First-principles data

trigonal CdZnNF [P3m1], (11-20) slab, film 8.5 angstroms in thickness by PBE (remark: doubtful: it includes the strain energy of another functional's geometry) → surface energy σ 0.53 J m⁻²
tetragonal Hf4N3 [I4/mmm], (100) slab, film 4.5 angstroms in thickness by PET-OMat-S (machine-learned potential) → surface energy σ 1.56 J m⁻²
tetragonal MgSnP2 [I-42d], (110) slab, film 4.2 angstroms in thickness by SevenNet-0+D3(BJ) (machine-learned potential) → surface energy σ 0.72 J m⁻²
L10 NiCu, (110) slab, film 14.0 angstroms in thickness by MEAM (force field) → surface energy σ 1.57 J m⁻²
NiCu5 [C2/m], (100) surface, 6.1 Å film by MEAM (force field) → surface energy σ 1.21 J m⁻²
orthorhombic TiMo [Cmmm], (100) slab, film 6.3 angstroms in thickness by PBEsol → surface energy σ 2.81 J m⁻²
MgO (magnesium oxide), (001) slab, film 4.3 angstroms in thickness by PBE+D3 → surface energy σ 1.24 J m⁻²; vs observed: surface energy 1.2 J/m² ((001) face, extrapolated to 0 K)
tetragonal BTaO4 [I41/amd], (110) slab, film 4.4 angstroms in thickness by PET-OMAD-S (machine-learned potential) → surface energy σ 1.69 J m⁻²
rutile TiO2 [P42/mnm], (110) surface, 9.7 Å film by r2SCAN+rVV10 → surface energy σ 1.17 J m⁻²; vs observed: TiO2 (rutile, P42/mnm): mean surface energy 2.2 J/m² (calorimetry)
PbSnSTe [Pmmn], (100) surface, 4.4 Å film by r2SCAN → surface energy σ 0.17 J m⁻²
fcc barium, (111) slab, film 7.1 angstroms in thickness by WC (remark: doubtful: it includes the strain energy of another functional's geometry) → surface energy σ 0.32 J m⁻²
tetragonal TaAg [P4/nmm], (001) slab, film 6.0 angstroms in thickness by r2SCAN → surface energy σ 4.29 J m⁻²
AlNbN2 [R-3m], (11-20) surface, 8.7 Å film by PET-MAD-S 1.6 (machine-learned potential) → surface energy σ 2.77 J m⁻²
Ni2Cu3 [C2/m], (001) surface, 12.0 Å film by PET-OMat-S (machine-learned potential) → surface energy σ 2.40 J m⁻²
orthorhombic ZrTaMo [Cmmm], (010) slab, film 13.9 angstroms in thickness by EAM (force field) → surface energy σ 1.78 J m⁻²
monoclinic gallium(III) selenide, (010) slab, film 6.0 angstroms in thickness by r2SCAN+D3(BJ) (remark: doubtful: it includes the strain energy of another functional's geometry) → surface energy σ 0.47 J m⁻²